{"formula": "orthorhombic titanium gallium antimonide Ti10Ga3Sb3", "sg": "Fmm2", "xc": "anisotropic Eliashberg theory in PBEsol", "superconducting transition temperature from anisotropic Eliashberg theory [K]": 0.2}
{"formula": "hexagonal O6 Rb1 Sc1 Se2", "sg": "P6_3mc", "xc": "r2SCAN", "formation energy from the elements [eV/atom]": -1.89}
{"formula": "monoclinic S1 Se2 Zr1", "sg": "P2_1/m", "case": "(10-3) slab", "xc": "r2SCAN+rVV10", "E_surf [J/m2]": 0.29}
{"formula": "NaCuO2", "sg": "C2/m", "case": "(10-1) surface", "xc": "r2SCAN+U", "IP [eV]": 5.87}
{"formula": "BaLaF5", "sg": "C2/c", "case": "(010) surface", "xc": "r2SCAN", "E_surf [J/m2]": 0.44}
{"formula": "monoclinic Sc6 Se5 Si1", "sg": "C2/m", "xc": "r2SCAN", "formation energy from the elements [eV/atom]": -1.70}
{"formula": "monoclinic Mg(IO3)2·H2O", "sg": "P2_1/c", "case": "(100) slab", "xc": "r2SCAN", "remark": "perhaps lowered by a distortion", "E_surf [J/m2]": 0.38}
{"formula": "rhombohedral magnesium zinc selenide Mg4ZnSe5", "sg": "R3m", "case": "temperature: 300, mass of: Mg, mass: 65.4", "xc": "Boltzmann equation in r2SCAN, with Mg's mass set to 65.4", "relative coherence contribution to the lattice thermal conductivity at 300 K (BTE, r2SCAN, one element's mass changed) [%]": 1.48, "r2SCAN BTE 4ph share of heat-carrying phonon scattering at T = 300 K with mass substitution on one element [%]": 13.5, "κ-weighted median phonon MFP at 300 K with mass substitution on one element (Boltzmann transport, r2SCAN meta-GGA) [nm]": 62.4, "a-axis lattice thermal conductivity κ_lat at 300 K with mass substitution on one element (r2SCAN, phonon BTE) [W/(m·K)]": 12.96, "κ_l,b (300 K, BTE, r2SCAN, mass substitution on one element) [W/(m·K)]": 12.96, "c-axis lattice thermal conductivity at 300 K from the Boltzmann transport equation in r2SCAN with the atomic mass of one element altered [W/(m·K)]": 10.34}
{"formula": "NaBa2O", "sg": "Cmme", "xc": "r2SCAN+rVV10", "formation energy from the elements [eV/atom]": -1.44}
{"formula": "cubic cesium barium chloride Cs6BaCl8", "sg": "Fm-3m", "xc": "r2SCAN", "magnetic moment per atom [μB per atom]": 0.00}
{"formula": "monoclinic yttrium manganese iron oxide Y2MnFeO6", "sg": "P2_1/c", "xc": "Boltzmann equation in r2SCAN", "Wigner coherence term as a fraction of the total lattice thermal conductivity at 300 K (r2SCAN, Boltzmann transport) [%]": 16.38, "average relative linewidth ⟨Γ/ω⟩ at 300 K from the r2SCAN phonon Boltzmann equation [%]": 3.11}
{"formula": "β-MoB", "case": "(150) slab", "xc": "r2SCAN", "E_surf [J/m2]": 3.03}